| compound | symmetry | expt. | functional | formation energy per atom [eV atom⁻¹] |
|---|---|---|---|---|
| epsilon-Co | No. 213 | Co (face-centered cubic, Fm-3m): formation enthalpy 0.11 kcal/mol (298 K, relative to hexagonal Co) | DFT (r2SCAN) | 0.1 |
| BaCoO3 | No. 221 | - | r²SCAN+U | -1.8 |